Simulation summary

2-fold supercell of a Σ3(112) tungsten boundary whose tight-site atom is replaced by Si
functional: r2SCAN (VASP, on a learned potential's structure, grain ang: 15, mesh ang: 45)
grain boundary segregation energy per defect: -0.369 eV
E_GB: 0.609 J m⁻²

P-doped a-Ti0.62(Si,Ge)0.38/Si0.5Ge0.5 contact sample 3 (dopant on Si site 1, plane 5, coordination: 1 Ge + 3 Si)
functional: r2SCAN (VASP, relaxed)
segregation energy ΔE_seg vs. bulk: -0.663 eV
electron injection barrier shift: -0.767 eV
V_doped − V_undoped: -1.92 Å3

Σ3(111) Cu grain boundary with two vacancies (large-volume site and compressed site, 3-fold supercell)
functional: PET-MAD (a learned potential)
grain boundary segregation energy per defect: -0.0462 eV
excess volume: 0.968 angstrom

O on 2 ML Pt/Re(0001)
functional: the mean of r2SCAN and BEEF-vdW
adsorption energy of atomic oxygen at 1/4 monolayer coverage: -0.716 eV
incremental adsorption energy of O from 1/4 to 1/2 ML coverage: -0.161 eV
ΔΦ at 1/4 ML: 0.02 eV
wavenumber of the perpendicular mode of adsorbed O at 1/4 ML: 472 cm-1
energy of interchanging the first and second layers of the O-covered surface: 0.00 eV/atom

oxygen on Al(111) at -4.5% strain
functional: r2SCAN (VASP, free layers: 2, k points: 12, layers: 4)
adsorption energy of atomic oxygen at 1/4 monolayer coverage: -4.53 eV
incremental adsorption energy of O from 1/4 to 1/2 ML coverage: -4.53 eV
ΔΦ at 1/4 ML: -0.03 eV
wavenumber of the perpendicular mode of adsorbed O at 1/4 ML: 449 cm-1

Σ = 3 (111) boundary in elemental molybdenum
functional: r2SCAN (our DFT code, on a learned potential's structure)
resistance-area product: 0.7579 fΩ m²

S-segregated Σ5(310) boundary in Cu (interstitial position 3)
functional: r2SCAN (our DFT code, on a learned potential's structure)
resistance-area product: 0.8011 fΩ m²

CClBr + H3C–SnH3 insertion reaction
functional: OrbMol (a learned potential, on PBE0 structures)
barrier to insertion: 34.73 kJ mol⁻¹
energy of reaction: -295.54 kJ mol⁻¹
singlet–triplet gap of the inserting species: 76.16 kJ mol⁻¹

Σ3(111) grain boundary in Mo with O in hole 1 and S in hole 3 and its roomy atom taken out and C for its tight atom
functional: PET-MAD (a learned potential)
grain boundary segregation energy per defect: -1.51 eV
E_GB: -1.35 J m⁻²
excess volume: 1.72 angstrom

O adsorbed on monolayer Rh on Os/Pt(111)
functional: PET-MAD (a learned potential)
adsorption energy of atomic oxygen at 1/4 monolayer coverage: -2.76 eV
incremental adsorption energy of O from 1/4 to 1/2 ML coverage: -2.30 eV
differential O adsorption energy from 1/2 to 1 ML: -1.38 eV
wavenumber of the perpendicular mode of adsorbed O at 1/4 ML: 443 cm-1

Si0.5Ge0.5 contacted by amorphous Ti0.50(Si,Ge)0.50 (wide sample 7) with the Si atom at site 1 of plane 2 (first neighbours: 2 Ge, 2 Si) replaced by Sb
functional: r2SCAN (VASP, relaxed)
segregation energy ΔE_seg vs. bulk: -1.65 eV
electron injection barrier shift: -0.0829 eV
V_doped − V_undoped: 3.73 Å3

silicon contacted by amorphous Zr0.50Si0.50 (sample 3) with B in place of Si at site 1 of plane 2 (4 neighboring Si atoms)
functional: HSE06 with spin–orbit coupling
segregation energy ΔE_seg vs. bulk: -0.92 eV
electron injection barrier shift: 0.359 eV

silicon contacted by amorphous Ti0.50Si0.50 (sample 22) with B in place of Si at site 2 of plane 3 (4 neighboring Si atoms)
functional: a tunnelling model on HSE06 with spin–orbit coupling
log₁₀(ρ_c in Ω·cm²): -9.31

S for Si in the film (site 5, with 8 Ti and 1 Si as neighbours) at a contact of amorphous Ti0.50Si0.50 on Si, sample 3
functional: r2SCAN (VASP, relaxed)
segregation energy ΔE_seg vs. bulk: -2.99 eV
electron injection barrier shift: 0.148 eV
V_doped − V_undoped: 1.75 Å3

interfacial antimony migration via the Si⁰-Si²⁺-O route in Si(110)/SiO2 (structural model A, entry 66, d_Si-Si = 2.34 Å, θ_Si-O-Si = 151°)
functional: PET-MAD (a learned potential)
formation energy referenced to the atom in crystalline Si: 4.20 eV
diffusion barrier: 1.06 eV

Li migration in the +1 charge state along O-Si⁴⁺-O at the Si(001)/SiO2 interface (model B, around site 22, Si-O-Si angles 150° and 152°)
functional: r2SCAN (VASP, on a learned potential's structure)
formation energy ΔE_f w.r.t. the atom in c-Si and a host carrying the same net charge: -1.75 eV
diffusion barrier: 0.154 eV

oxygen on Ag(111) at -1% strain
functional: PET-MAD (a learned potential)
adsorption energy of atomic oxygen at 1/4 monolayer coverage: -1.38 eV
incremental adsorption energy of O from 1/4 to 1/2 ML coverage: -0.121 eV
differential O adsorption energy from 1/2 to 1 ML: 1.16 eV
wavenumber of the perpendicular mode of adsorbed O at 1/4 ML: 383 cm-1

O on Sc(0001) under +3% strain
functional: the mean of r2SCAN and BEEF-vdW
adsorption energy of atomic oxygen at 1/4 monolayer coverage: -6.60 eV
incremental adsorption energy of O from 1/4 to 1/2 ML coverage: -6.52 eV
differential O adsorption energy from 1/2 to 1 ML: -6.37 eV
ΔΦ at 1/4 ML: 0.03 eV
wavenumber of the perpendicular mode of adsorbed O at 1/4 ML: 234 cm-1
energy of interchanging the first and second layers of the O-covered surface: 0.00 eV/atom

oxygen on Nb(110) at -2.5% strain
functional: the mean of r2SCAN and BEEF-vdW
adsorption energy of atomic oxygen at 1/4 monolayer coverage: -4.62 eV
incremental adsorption energy of O from 1/4 to 1/2 ML coverage: -4.41 eV
differential O adsorption energy from 1/2 to 1 ML: -3.64 eV
ΔΦ at 1/4 ML: -0.02 eV
wavenumber of the perpendicular mode of adsorbed O at 1/4 ML: 475 cm-1
energy of interchanging the first and second layers of the O-covered surface: 0.00 eV/atom

Ga for Si in plane 3 (site 1, with 2 Ge and 2 Si as neighbours) at a contact of amorphous Ti0.50(Si,Ge)0.50 on Si0.5Ge0.5, sample 3
functional: a tunnelling model on HSE06 with spin–orbit coupling
log₁₀(ρ_c in Ω·cm²): -9.07

a (10-12) grain boundary in Ru with S for its tight atom
functional: r2SCAN (our DFT code, relaxing)
grain boundary segregation energy per defect: -1.80 eV
excess volume: 0.614 angstrom
resistance-area product: 0.4945 fΩ m²

Σ13(510) Rh grain boundary with B at interstitial site 3 and B substituted at the tight site
functional: r2SCAN
grain boundary segregation energy per defect: -1.04 eV
E_GB: 0.696 J m⁻²
excess volume: 0.528 angstrom
resistance-area product: 0.4728 fΩ m²

B-segregated Σ5(210) boundary in Co (interstitial position 1)
functional: r2SCAN (our DFT code, relaxing)
grain boundary segregation energy per defect: -2.28 eV
E_GB: -1.18 J m⁻²
excess volume: 0.418 angstrom

substitutional Se on Si site 3 of plane 5, with 4 Si nearest neighbors, in wide sample 3 of an amorphous Ti0.50Si0.50 contact to Si
functional: PET-MAD (a learned potential, unrelaxed)
segregation energy ΔE_seg vs. bulk: -0.0207 eV